1. amorphous Ga2O3, O atom (bonded to 3 Ga; to 4 Ga without the defect; 3.03 Å from the defect) at interstitial H (charge +1; as a hydroxyl; nearest metals Ga at 2.3 Å, Ga at 2.3 Å, Ga at 2.5 Å, Ga at 2.5 Å and Ga at 3.1 Å): DFT-r2SCAN (remark: such values missed their lab check; a learned potential made the glass) ¹⁷O QCC (C_Q) -4.28 MHz, η_Q 0.80
2. amorphous In-Ga oxide (In:Ga = 1:2), O atom (bonded to 2 In and 2 Ga; 3.11 Å from the defect) at an O vacancy holding two H (charge 0; as two H on metals; the missing O was bonded to 2 In and 1 Ga; nearest metals Ga at 1.9 Å, Ga at 2.7 Å, In at 2.9 Å, Ga at 3.2 Å and In at 3.3 Å): LAK on r2SCAN geometries (remark: such values missed their lab check; a learned potential made the glass) ¹⁷O QCC (C_Q) 3.04 MHz
3. amorphous oxide of In and Ga in the atomic ratio 1:1, O atom (bonded to 1 In and 3 Ga at 1.89 to 2.43 Å), melt-quench model no. 5, without defects: r2SCAN with semicore states (remark: such values missed their lab check; a learned potential made the glass) ¹⁷O QCC (C_Q) -2.59 MHz
4. amorphous oxide of In and Zn in the atomic ratio 1:3, O atom (bonded to 4 Zn; 3.27 Å from the defect) at interstitial H (charge -1; as a hydroxyl; nearest metals Zn at 2.4 Å, Zn at 2.9 Å, In at 2.9 Å, Zn at 2.9 Å and In at 3.0 Å): DFT-r2SCAN (remark: such values missed their lab check; a learned potential made the glass; it may ionize in a larger cell; metals trap two of the electrons, and in HSE06 such forms are almost never as stable as charge +1; includes a lasting rearrangement of the glass) ¹⁷O QCC (C_Q) 1.69 MHz, η_Q 0.78
5. amorphous oxide of Ga and Zn in the atomic ratio 5:1, O atom (bonded to 4 Ga at 1.96 to 2.15 Å), melt-quench model no. 3, without defects: LAK on r2SCAN geometries (remark: such values missed their lab check; a learned potential made the glass) ¹⁷O QCC (C_Q) 1.83 MHz
6. amorphous In-Ga-Zn oxide (In:Ga:Zn = 3:2:1), O atom (bonded to 3 In and 1 Ga; 2.69 Å from the defect) at an O vacancy (charge 0; the missing O was bonded to 1 In, 2 Ga and 1 Zn; nearest metals In at 1.6 Å, Ga at 1.6 Å, Ga at 2.7 Å, Zn at 3.1 Å and Ga at 3.2 Å): DFT-r2SCAN (remark: such values missed their lab check; a learned potential made the glass; the structure isn't a minimum in HSE06) ¹⁷O QCC (C_Q) 1.49 MHz, η_Q 0.86
7. amorphous In-Ga-Zn oxide (In:Ga:Zn = 3:1:1), O atom (bonded to 4 In at 2.09 to 2.31 Å), defect-free, quenched sample 7: LAK on r2SCAN geometries (remark: such values missed their lab check; a learned potential made the glass) ¹⁷O QCC (C_Q) -1.62 MHz
8. non-crystalline In–Ga–Zn oxide with [In]:[Ga]:[Zn] = 2:3:1, O atom (bonded to 1 In and 2 Ga; 3.57 Å from the defect) at interstitial H (charge +1; as a hydroxyl; nearest metals Ga at 2.5 Å, In at 2.6 Å, In at 2.8 Å, In at 2.8 Å and In at 3.1 Å): LAK on r2SCAN geometries (remark: such values missed their lab check; a learned potential made the glass) ¹⁷O QCC (C_Q) 5.66 MHz
9. amorphous In-Zn oxide (In:Zn = 1:2), O atom (bonded to 3 In and 2 Zn; 3.73 Å from the defect) at interstitial H (charge +1; as a hydroxyl; nearest metals Zn at 2.3 Å, In at 2.7 Å, Zn at 2.8 Å, In at 2.9 Å and Zn at 3.0 Å): LAK on r2SCAN geometries (remark: such values missed their lab check; a learned potential made the glass; includes a lasting rearrangement of the glass) ¹⁷O QCC (C_Q) 2.19 MHz
10. amorphous Ga-Zn oxide (Ga:Zn = 2:1), O atom (bonded to 2 Ga and 1 Zn at 1.87 to 1.96 Å), defect-free, quenched sample 6: LAK on r2SCAN geometries (remark: such values missed their lab check; a learned potential made the glass) ¹⁷O QCC (C_Q) 4.87 MHz
11. non-crystalline In–Ga–Zn oxide with [In]:[Ga]:[Zn] = 4:1:1, O atom (bonded to 2 In and 2 Zn at 1.95 to 2.20 Å), melt-quench model no. 6, without defects: LAK on r2SCAN geometries (remark: such values missed their lab check; a learned potential made the glass; the sign means little, as η is near 1) ¹⁷O QCC (C_Q) 1.85 MHz
12. amorphous oxide of In and Ga in the atomic ratio 1:5, O atom (bonded to 3 Ga; 2.92 Å from the defect) at an O vacancy (charge 0; the missing O was bonded to 1 In and 2 Ga; nearest metals Ga at 1.3 Å, Ga at 1.8 Å, In at 2.4 Å, Ga at 3.3 Å and Ga at 3.6 Å): LAK on r2SCAN geometries (remark: such values missed their lab check; a learned potential made the glass) ¹⁷O QCC (C_Q) 5.38 MHz
13. amorphous oxide of Ga and Zn in the atomic ratio 1:1, O atom (bonded to 1 Ga and 3 Zn at 1.84 to 2.28 Å), melt-quench model no. 4, without defects: LAK on r2SCAN geometries (remark: such values missed their lab check; a learned potential made the glass) ¹⁷O QCC (C_Q) -3.15 MHz
14. amorphous oxide of In and Ga in the atomic ratio 2:1, O atom (bonded to 1 In and 2 Ga at 1.87 to 2.29 Å), melt-quench model no. 8, without defects: LAK on r2SCAN geometries (remark: such values missed their lab check; a learned potential made the glass) ¹⁷O QCC (C_Q) 2.24 MHz
15. amorphous oxide of In and Zn in the atomic ratio 1:5, O atom (bonded to 1 In and 3 Zn; 3.54 Å from the defect) at interstitial H (charge +1; as a hydroxyl; nearest metals Zn at 2.2 Å, Zn at 2.4 Å, Zn at 2.6 Å, Zn at 2.7 Å and In at 2.8 Å): LAK on r2SCAN geometries (remark: such values missed their lab check; a learned potential made the glass) ¹⁷O QCC (C_Q) -2.81 MHz
16. non-crystalline In–Ga–Zn oxide with [In]:[Ga]:[Zn] = 1:2:1, O atom (bonded to 1 In and 2 Ga at 1.85 to 2.10 Å), melt-quench model no. 6, without defects: LAK on r2SCAN geometries (remark: such values missed their lab check; a learned potential made the glass) ¹⁷O QCC (C_Q) 6.58 MHz
17. amorphous oxide of In and Zn in the atomic ratio 5:1, O atom (bonded to 3 In; to 4 In without the defect; 2.92 Å from the defect) at an O vacancy (charge +2; the missing O was bonded to 3 In; nearest metals In at 2.3 Å, In at 2.5 Å, In at 3.2 Å, In at 3.6 Å and In at 3.7 Å): LAK on r2SCAN geometries (remark: such values missed their lab check; a learned potential made the glass; includes a lasting rearrangement of the glass) ¹⁷O QCC (C_Q) 3.34 MHz
18. non-crystalline In–Ga–Zn oxide with [In]:[Ga]:[Zn] = 1:4:1, O atom (bonded to 1 In and 2 Ga; 2.77 Å from the defect) at an O vacancy holding one H (charge +1; as H on metal; the missing O was bonded to 1 In, 1 Ga and 1 Zn; nearest metals Ga at 2.1 Å, Zn at 2.1 Å, In at 2.7 Å, Ga at 2.7 Å and Zn at 3.1 Å): HSE06 on r2SCAN geometries (remark: such values missed their lab check; a learned potential made the glass) ¹⁷O QCC (C_Q) 5.64 MHz
19. non-crystalline In–Ga–Zn oxide with [In]:[Ga]:[Zn] = 2:1:3, O atom (bonded to 2 In and 1 Zn; 3.01 Å from the defect) at interstitial H (charge -1; as H on metal; nearest metals Zn at 1.6 Å, In at 1.9 Å, In at 3.1 Å, In at 3.3 Å and Zn at 3.5 Å): HSE06 on r2SCAN geometries (remark: such values missed their lab check; a learned potential made the glass; usually not the lowest form at this charge) ¹⁷O QCC (C_Q) 4.92 MHz
20. amorphous In2O3, O atom (bonded to 4 In; 3.36 Å from the defect) (the higher in coupling of 2 such) at an O vacancy with one H 2.1 Å away (charge -1; as H on metal; the missing O was bonded to 3 In; the metals nearest to the vacant site are In at 1.6 Å, In at 1.8 Å, In at 2.1 Å, In at 3.6 Å and In at 3.8 Å): HSE06 on r2SCAN geometries (remark: such values missed their lab check; a learned potential made the glass; it may ionize in a larger cell; metals trap two of the electrons, and in HSE06 such forms are almost never as stable as charge +1) ¹⁷O QCC (C_Q) -0.89 MHz
21. non-crystalline In–Ga–Zn oxide with [In]:[Ga]:[Zn] = 1:3:2, O atom (bonded to 1 In, 1 Ga and 1 Zn; 2.35 Å from the defect) at an O vacancy holding one H (charge -1; as H on metal; the missing O was bonded to 2 Ga and 1 Zn; nearest metals Ga at 1.6 Å, Zn at 1.7 Å, Ga at 1.9 Å, Ga at 2.9 Å and Zn at 3.4 Å): DFT-r2SCAN (remark: such values missed their lab check; a learned potential made the glass; it may ionize in a larger cell; metals trap two of the electrons, and in HSE06 such forms are almost never as stable as charge +1) ¹⁷O QCC (C_Q) 5.34 MHz, η_Q 0.28
22. amorphous In-Ga-Zn oxide (In:Ga:Zn = 2:1:2), O atom (bonded to 2 In, 1 Ga and 1 Zn; 3.20 Å from the defect) at an O vacancy holding one H (charge -1; as H on metal; the missing O was bonded to 3 In and 1 Zn; nearest metals In at 1.8 Å, In at 2.2 Å, Zn at 2.2 Å, In at 2.3 Å and Zn at 3.7 Å): LAK on r2SCAN geometries (remark: such values missed their lab check; a learned potential made the glass; it may ionize in a larger cell; metals trap two of the electrons, and in HSE06 such forms are almost never as stable as charge +1) ¹⁷O QCC (C_Q) 3.40 MHz
23. amorphous In-Ga-Zn oxide (In:Ga:Zn = 5:1:6), O atom (bonded to 2 In and 2 Zn; 3.09 Å from the defect) at an O vacancy (charge +2; the missing O was bonded to 4 Zn; nearest metals Zn at 2.5 Å, Zn at 2.6 Å, Zn at 2.6 Å, Zn at 2.9 Å and Zn at 3.0 Å): DFT-r2SCAN (remark: such values missed their lab check; a learned potential made the glass) ¹⁷O QCC (C_Q) 4.53 MHz, η_Q 0.14
24. amorphous oxide of In and Ga in the atomic ratio 3:1, O atom (neighbours In at 2.11 Å (which has 5 O), In at 2.14 Å (5 O), In at 2.25 Å (5 O), In at 2.55 Å (5 O); 2.35 Å from the defect) at an O vacancy (charge +2; the missing O was bonded to 3 In; nearest metals In at 2.2 Å, In at 2.3 Å, In at 2.4 Å, Ga at 3.6 Å and Ga at 3.8 Å): DFT-r2SCAN (remark: such values missed their lab check; a learned potential made the glass; includes a lasting rearrangement of the glass) ¹⁷O QCC (C_Q) 4.27 MHz, η_Q 0.61
25. amorphous oxide of Ga and Zn in the atomic ratio 1:2, O atom (bonded to 2 Ga and 1 Zn; 3.51 Å from the defect) at an O vacancy (charge 0; the missing O was bonded to 3 Ga and 1 Zn; nearest metals Ga at 1.6 Å, Ga at 1.7 Å, Ga at 2.1 Å, Zn at 2.4 Å and Ga at 3.1 Å): LAK on r2SCAN geometries (remark: such values missed their lab check; a learned potential made the glass) ¹⁷O QCC (C_Q) 5.19 MHz
26. amorphous In-Ga-Zn oxide (In:Ga:Zn = 1:3:6), O atom (bonded to 4 Zn; 2.83 Å from the defect) at interstitial H (charge -1; as H on metal; nearest metals In at 1.8 Å, Zn at 1.9 Å, Zn at 2.5 Å, Zn at 3.0 Å and Zn at 3.0 Å): DFT-r2SCAN (remark: such values missed their lab check; a learned potential made the glass; usually not the lowest form at this charge) ¹⁷O QCC (C_Q) -1.43 MHz, η_Q 0.42
27. amorphous oxide of Ga and Zn in the atomic ratio 1:5, O atom (bonded to 1 Ga and 3 Zn; 2.94 Å from the defect) at an O vacancy holding two H (charge +2; as one H on metal and a hydroxyl; the missing O was bonded to 4 Zn; nearest metals Zn at 1.9 Å, Zn at 2.0 Å, Zn at 2.4 Å, Zn at 2.7 Å and Zn at 3.5 Å): LAK on r2SCAN geometries (remark: such values missed their lab check; a learned potential made the glass) ¹⁷O QCC (C_Q) -2.28 MHz
28. non-crystalline In–Ga–Zn oxide with [In]:[Ga]:[Zn] = 4:2:3, O atom (bonded to 2 In and 1 Ga; 3.21 Å from the defect) at an O vacancy holding one H (charge -1; as H on metal; the missing O was bonded to 2 In and 1 Ga; nearest metals In at 1.8 Å, In at 1.8 Å, Ga at 2.1 Å, In at 3.1 Å and Ga at 3.2 Å): DFT-r2SCAN (remark: such values missed their lab check; a learned potential made the glass; it may ionize in a larger cell; metals trap two of the electrons, and in HSE06 such forms are almost never as stable as charge +1) ¹⁷O QCC (C_Q) 1.84 MHz, η_Q 0.68
29. amorphous oxide of In and Zn in the atomic ratio 2:1, O atom (bonded to 4 In at 2.12 to 2.21 Å), melt-quench model no. 3, without defects: r2SCAN with semicore states (remark: such values missed their lab check; a learned potential made the glass) ¹⁷O QCC (C_Q) 1.78 MHz
30. non-crystalline In–Ga–Zn oxide with [In]:[Ga]:[Zn] = 1:1:2, O atom (bonded to 1 In, 1 Ga and 1 Zn; to 1 In, 1 Ga and 2 Zn without the defect; 3.17 Å from the defect) at an O vacancy holding two H (charge +2; as one H on metal and a hydroxyl; the missing O was bonded to 2 In and 2 Zn; nearest metals Zn at 1.9 Å, In at 2.2 Å, In at 2.5 Å, Zn at 2.6 Å and Ga at 3.3 Å): LAK on r2SCAN geometries (remark: such values missed their lab check; a learned potential made the glass) ¹⁷O QCC (C_Q) 5.44 MHz